First-principles data

When Al3As2Sb in I-4m2, tetragonal is calculated with r2SCAN, the cell length a is 4.135 angstrom, the lattice parameter c is 17.52 angstrom, the density is 3.908 g/cc, the average nearest-neighbor distance ⟨dNN⟩ is 2.509 angstrom, the minimum first-shell distance around As is 2.485 angstrom and the maximum first-shell bond length around arsenic is 2.488 angstrom.